Calculated properties

| Compound | Space group | Method | Bulk modulus B0 [GPa] | measured |
|---|---|---|---|---|
| cubic BaTiO3 | Pm-3m | vdW-DF2 | 151 | bulk modulus 200 GPa (cubic perovskite) |